Calculated properties

Calculations on Sr3AsN (space group Pnma) with r2SCAN+rVV10 yield a magnetic moment per atom of 0.00 μ_B/atom.
Calculations on NaFeO3 (space group R-3) with GGA-PBE yield a formation energy from the elements of -1.35 eV atom⁻¹.
Calculations on NbNiGa (space group Cmcm) with GGA-PBE yield a B_0 of 179 GPa.
Calculations on W2Re3Co3B4 (space group Pm) with r²SCAN yield a B_0 of 358 GPa.